Simulation summary

| formula | case | method | remark | result |
|---|---|---|---|---|
| clean (100) surface of TiN | reaction Mo(C6H6)2 → C12H11Mo* + H* (by C-H scission, on the surface's metal atoms) at a full inhibitor layer of aniline (bound by aniline → C6H6N* + ½ H2; 4.5 per nm²), in-plane cell area 1.78 nm², pressure of the gas 10 Pa | transition-state theory on optB88-vdW//r2SCAN+rVV10 | not checked against measurements; a spectator ligand has slipped on or left its metal; a structure isn't fully relaxed; with estimated vibrations | log10 of the reactive sticking probability at 250 °C -37.5 |
| gas-phase reaction MoCl5 + Si(OH)(OSiH3)3 → Mo(OH)Cl4 + SiCl(OSiH3)3 | second reactant: a molecular model of a lone silanol; surface modeled: silica | transition-state theory with Eckart tunneling on ωB97M-V//ωB97X-D3(BJ) | not checked against measurements | log10 of the reaction efficiency k/k_coll at 100 °C in the high-pressure limit -13.8; log10 of the reaction efficiency k/k_coll at 200 °C in the high-pressure limit -12.7; log10 of the reaction efficiency k/k_coll at 300 °C in the high-pressure limit -11.9; log10 of the reaction efficiency k/k_coll at 400 °C in the high-pressure limit -11.4 |
| amorphous Al2O3 surface bearing 7.2 OH groups per nm² | reaction Mo(C6H6)2 → Mo(C6H6)* + C6H6 at a full inhibitor layer of (dimethylamino)trimethylsilane (bound by SiMe3(NMe2) + H* → SiC3H9* + C2H7N; 2.7 per nm²), less one molecule per cell,, in-plane cell area 1.11 nm², pressure of the gas 10 Pa | transition-state theory on r2SCAN+rVV10 | not checked against measurements; a structure isn't fully relaxed; from a constrained structure, not a true saddle; one patch of a glass that a learned potential made; the slab has a lower form; the true top may be higher; with estimated vibrations | log10 of the reactive sticking probability at 250 °C -13.8 |
| Ru(0001) surface covered by disordered RuO2 with 3.8 OH/nm² (Ru native-oxide model) | reaction Ru(tmm)(CO)3 → Ru(tmm)(CO)2* + CO (Ru(tmm)(CO)3 = tricarbonyl(trimethylenemethane)ruthenium), in-plane cell area 1.57 nm², pressure of the gas 10 Pa | transition-state theory on r2SCAN+rVV10 | this method missed its lab check on sticking probabilities; one patch of a glass that a learned potential made; other bonds change too; with estimated vibrations | log10 of the reactive sticking probability at 250 °C -8.7 |
| gas-phase oxidative addition Ir(C2H4)(acac) + NH3 → IrH(C2H4)(acac)(NH2) | acac: acetylacetonate | transition-state theory with Eckart tunneling on ωB97M-V//ωB97X-D3(BJ) | this method missed its lab check on rates; overstated, as the saddle lies below the reactants; may be far slower at low pressure; the pair may be trapped as a complex | log10 of the reaction efficiency k/k_coll at 100 °C in the high-pressure limit 0.0; log10 of the reaction efficiency k/k_coll at 200 °C in the high-pressure limit -0.1; log10 of the reaction efficiency k/k_coll at 300 °C in the high-pressure limit -0.4; log10 of the reaction efficiency k/k_coll at 400 °C in the high-pressure limit -0.8 |
| methylated amorphous SiO2 (a model of SiOCH), with 2.8 Si-CH3 and 1.4 OH per nm² | reaction O-H* + Ru(EtCp)(NC4H4) → O-Ru(EtCp)* + pyrrole (Ru(EtCp)(NC4H4) = (ethylcyclopentadienyl)(pyrrolyl)ruthenium) at a full inhibitor layer of acetic acid (bound by AcOH + OH* → C2H3O2* + H2O; 0.7 per nm²), 1.45 nm² cell, gas at 10 Pa | transition-state theory on HSE06-D3(BJ)//r2SCAN+rVV10 | not checked against measurements; no saddle was found; one patch of a glass that a learned potential made; the products lie above the transition state; the slab may have a lower form; with estimated vibrations | log10 of the reactive sticking probability at 250 °C -14.3 |
| abstraction IrCl3(g) + SiH3(g) → IrCl2(g) + SiH3Cl(g) | - | transition-state theory with Eckart tunneling on ωB97M-V//ωB97X-D3(BJ) | not checked against measurements; in ωB97M-V at 300 °C it's limited by collisions, so only an upper bound; overstated, as the saddle lies below the reactants; strong spin-orbit coupling is left out | log10 of the reaction efficiency k/k_coll at 100 °C in the high-pressure limit 0.0; log10 of the reaction efficiency k/k_coll at 200 °C in the high-pressure limit 0.0; log10 of the reaction efficiency k/k_coll at 300 °C in the high-pressure limit 0.0; log10 of the reaction efficiency k/k_coll at 400 °C in the high-pressure limit 0.0 |
| pristine Mo(110) | reaction HfCp2Cl2 → Hf(C5H5)2Cl* + Cl* (HfCp2Cl2 = dichlorobis(cyclopentadienyl)hafnium), in-plane cell area 1.12 nm², pressure of the gas 10 Pa | transition-state theory on optB88-vdW//r2SCAN+rVV10 | r2SCAN+rVV10 missed its lab check on sticking probabilities; an upper limit; no saddle was found; with estimated vibrations | log10 of the reactive sticking probability at 250 °C 0.0 |
| gas-phase abstraction Ni(tmeda)Cl2 + H → Ni(tmeda)Cl + HCl | tmeda: tetramethylethylenediamine | transition-state theory with Eckart tunneling on ωB97M-V//ωB97X-D3(BJ) | not checked against measurements; in ωB97M-V at 300 °C it's limited by collisions, so only an upper bound; overstated, as the saddle lies below the reactants | log10 of the reaction efficiency k/k_coll at 100 °C in the high-pressure limit 0.0; log10 of the reaction efficiency k/k_coll at 200 °C in the high-pressure limit 0.0; log10 of the reaction efficiency k/k_coll at 300 °C in the high-pressure limit 0.0; log10 of the reaction efficiency k/k_coll at 400 °C in the high-pressure limit 0.0 |
| gas-phase reaction HfCl4 + Si(OH)(NH2)3 → Hf(OSi(NH2)3)Cl3 + HCl | second reactant: a molecular model of a silanol on nitride; surface modeled: silicon nitride | transition-state theory with Eckart tunneling on ωB97M-V//ωB97X-D3(BJ) | not checked against measurements; another of the model's groups binds in the highest saddle, which may lie too low; overstated, as the saddle lies below the reactants | log10 of the reaction efficiency k/k_coll at 100 °C in the high-pressure limit -0.1; log10 of the reaction efficiency k/k_coll at 200 °C in the high-pressure limit -0.8; log10 of the reaction efficiency k/k_coll at 300 °C in the high-pressure limit -1.7; log10 of the reaction efficiency k/k_coll at 400 °C in the high-pressure limit -2.5 |
| gas-phase silylation Si(CH3)3(N(CH3)2) + SiH4 → CH3N(CH3)Si(CH3)2SiH3 + CH4 | - | transition-state theory with Eckart tunneling on ωB97M-V//ωB97X-D3(BJ) | not checked against measurements | log10 of the reaction efficiency k/k_coll at 100 °C in the high-pressure limit -47.6; log10 of the reaction efficiency k/k_coll at 200 °C in the high-pressure limit -38.5; log10 of the reaction efficiency k/k_coll at 300 °C in the high-pressure limit -32.6; log10 of the reaction efficiency k/k_coll at 400 °C in the high-pressure limit -28.3 |
| the gas-phase ligand exchange SiBr4 + Al(CH3)2Cl → SiBr3Cl + Al(CH3)2Br | - | transition-state theory with Eckart tunneling on ωB97M-V//ωB97X-D3(BJ) | not checked against measurements | log10 of the reaction efficiency k/k_coll at 100 °C in the high-pressure limit -14.6; log10 of the reaction efficiency k/k_coll at 200 °C in the high-pressure limit -12.8; log10 of the reaction efficiency k/k_coll at 300 °C in the high-pressure limit -11.5; log10 of the reaction efficiency k/k_coll at 400 °C in the high-pressure limit -10.6 |
| the gas-phase reaction Si(CH3)3(OCH3) + HOSiH2OSiH2OH → Si(CH3)3(OSiH2OSiH2OH) + CH3OH | path: proton relay through the neighboring OH; second reactant: a molecular model of a pair of neighbouring silanols; surface modeled: silica | transition-state theory with Eckart tunneling on ωB97M-V//ωB97X-D3(BJ) | not checked against measurements; the direct proton transfer may be lower | log10 of the reaction efficiency k/k_coll at 100 °C in the high-pressure limit -24.3; log10 of the reaction efficiency k/k_coll at 200 °C in the high-pressure limit -21.0; log10 of the reaction efficiency k/k_coll at 300 °C in the high-pressure limit -18.8; log10 of the reaction efficiency k/k_coll at 400 °C in the high-pressure limit -17.3 |
| homogeneous gas reaction in which Mo(C6H6)(CO)2 oxidatively adds NH3 to afford MoH(C6H6)(NH2)(CO)2 | - | transition-state theory with Eckart tunneling on ωB97M-V//ωB97X-D3(BJ) | this method missed its lab check on rates; may be far slower at low pressure; the pair may be trapped as a complex | log10 of the reaction efficiency k/k_coll at 100 °C in the high-pressure limit -10.5; log10 of the reaction efficiency k/k_coll at 200 °C in the high-pressure limit -9.2; log10 of the reaction efficiency k/k_coll at 300 °C in the high-pressure limit -8.3; log10 of the reaction efficiency k/k_coll at 400 °C in the high-pressure limit -7.6 |
| gas-phase reaction MoO2Br2 + SiH(OSiH3)3 → MoH(O)(OSi(OSiH3)3)Br2 | second reactant: a molecular model of a hydride; surface modeled: silica | transition-state theory with Eckart tunneling on ωB97M-V//ωB97X-D3(BJ) | not checked against measurements | log10 of the reaction efficiency k/k_coll at 100 °C in the high-pressure limit -16.5; log10 of the reaction efficiency k/k_coll at 200 °C in the high-pressure limit -14.5; log10 of the reaction efficiency k/k_coll at 300 °C in the high-pressure limit -13.2; log10 of the reaction efficiency k/k_coll at 400 °C in the high-pressure limit -12.2 |
| the gas-phase reaction MoCl5 + Si(NH2)(OSiH3)3 → Mo(NH2)Cl4 + SiCl(OSiH3)3 | second reactant: a molecular model of an amino group on oxide; surface modeled: silicon oxynitride | transition-state theory with Eckart tunneling on ωB97M-V//ωB97X-D3(BJ) | not checked against measurements; overstated, as the saddle lies below the reactants | log10 of the reaction efficiency k/k_coll at 100 °C in the high-pressure limit -8.3; log10 of the reaction efficiency k/k_coll at 200 °C in the high-pressure limit -8.3; log10 of the reaction efficiency k/k_coll at 300 °C in the high-pressure limit -8.2; log10 of the reaction efficiency k/k_coll at 400 °C in the high-pressure limit -8.1 |